Computed values

Ba2SmInTe5 in Cmc21, interstitial H by r2SCAN+rVV10, against HSE06's band edges (remark: 4f levels left out) => energy separation between the deepest defect level and the nearest band edge 0.45 eV, donor ionization energy ΔED from the conduction band edge 0.45 eV, acceptor ionization energy 0.91 eV